Simulation summary

## Co3PdSi8 (Cmmm)
DFT (PBEsol) results
energy of formation: -0.52 eV per atom